Calculated properties

With HSE06, we obtain for SrPb2F6 (space group Immm) an a of 4.177 Å, a cell length b of 5.907 Å and a unit-cell parameter c of 12.52 Å.

With PBEsol, we obtain for Ge5Si (space group P2_1/m) (remark: without LO-TO splitting) a top zone-centre optical mode of 387 cm^-1.

With PET-OMat-S (machine-learned potential), we obtain for La2PdGa (space group P4/mmm) a polycrystalline shear modulus in the Voigt-Reuss-Hill approximation of 19.92 GPa, a Young's modulus (Voigt–Reuss–Hill average) of 53.59 GPa, an elastic stiffness coefficient c11 of 87.82 GPa, an elastic stiffness coefficient c12 of 48.75 GPa, an elastic stiffness coefficient c13 of 42.86 GPa and an elastic stiffness coefficient c33 of 77.18 GPa.

With HSE06, we obtain for the (100) face of TbAgTe2 (space group P-42_1m) (thickness t = 3.5 Å) (remark: not the ground state) an IP of 5.40 eV.

With r2SCAN, we obtain for the (001) face of CrPd2Au6 (space group C2/m) (thickness t = 12.1 Å) (remark: not the ground state) a near-Fermi-level density of states (DOS, window half-width ≈ 0.2 eV) of 0.461 states/eV per atom, a near-EF spin polarization of 33.14 % and a highest spin magnetic moment among all atomic sites of 3.771 μB.

With HSE06, we obtain for Sc2S3 (space group R-3c) a calculated min. direct gap of 2.812 eV. As measured, Sc2S3 (Fddd) has a band gap of 2.78 eV.

With SevenNet-l3i5 (machine-learned potential), we obtain for an aluminum atom occupying a magnesium lattice site (site 2 of 4) in Ca3Mg7Ag4 (space group C2/m) (1 of 21 replaced) a substitution energy of -0.01 eV.

Calculations on a lithium atom occupying a titanium lattice site (12-fold site) in Ti5Se4 (space group I4/m) (10% Li doping) with HSE06 yield a near-Fermi-level density of states (DOS, window half-width ≈ 0.4 eV) of 0.455 states/eV per atom.

Calculations on the (010) face of Ga2NP (space group Cm) (thickness t = 3.5 Å) with HSE06 yield a calculated E_gap of 3.33 eV.

Calculations on the (010) face of AgCu2AuSn2 (space group Cmcm) (thickness t = 6.3 Å) with PBEsol yield a work function φ of 4.32 eV.

With PBEsol, we obtain for Ba4Li3AgCu4As8 (space group I-42m) a K0 of 63 GPa.

With PBEsol, we obtain for the (010) face of monoclinic RhBi2 (thickness t = 6.8 Å) (remark: doubtful: the gap is so narrow that the bands may be crossed or inverted) a calculated min. direct gap of 0.152 eV.

Calculations on rock-salt TaC (space group Fm-3m) with BLYP yield a near-Fermi-level density of states (DOS, window half-width ≈ 0.4 eV) of 0.326 states/eV per atom.

With HSE06, we obtain for a gallium atom occupying a zinc lattice site (site 2 of 2) in MnZn3Te4 (space group P-42m) (1 of 12 replaced) (remark: doubtful) a total spin magnetic moment of the cell of 0.500 μB and a highest spin magnetic moment among all atomic sites of 4.419 μB.

With r2SCAN, we obtain for the (100) face of BaAgSF (space group P4/nmm) (thickness t = 8.4 Å) a CBM depth below vacuum of 2.19 eV.

With mTASK, we obtain for Cd substituting for Pb (6-fold site) in Pb3O4 (space group P42/mbc) (1 in 12) (remark: doubtful: the moment doesn't fit the electron count, so bands are partly filled on this k-mesh) a total spin magnetic moment of the cell of 1.67 μB and a highest spin magnetic moment among all atomic sites of 0.163 μB.